Calculations on an Al atom (bonded to 3 C, and to O of the surface) of intact adsorbed AlMe3 on pristine (101) facet of anatase TiO2 (adsorbate coverage of 0.86 per nm²) with r²SCAN+rVV10 yield a minimum Al–C bond length of 1.95 Å, a d_max(Al–C) of 2.11 Å, an adsorbate–surface Al–O bond length of 1.82 Å and a z coordinate relative to the highest non-hydrogen atom of the slab without adsorbate of 1.8 Å.